1. LiGaH4 (I-4): r2SCAN, static, by perturbation theory powder-averaged static SHG coefficient 0.27 pm/V, maximum static SHG coefficient for parallel polarizations 0.37 pm/V
2. MgZrO3 (R3c): r2SCAN, static, by perturbation theory powder-averaged static SHG coefficient 3.54 pm/V, maximum static SHG coefficient for parallel polarizations 7.91 pm/V